Crystal & Space group & System & Theory & Adsorption energy of N2 by HSE06+D4 [eV] \\
\hline
monoclinic Sb2AsS2 & C2/m, #12 & (20-1) face, slab: large & the study of adsorption in HSE06+D4 (starting from r2SCAN+rVV10's structures) & -0.15 \\